{"formula": "amorphous InGaZnO4 (cooled at 3 K/ps)", "case": "O atom (bonded to 2 Ga and 1 Zn at 1.83 to 1.90 Å), defect-free, quenched sample 5", "xc": "LAK on r2SCAN geometries", "remark": "such values missed their lab check; a learned potential made the glass", "¹⁷O quadrupolar coupling constant C_Q [MHz]": 4.58}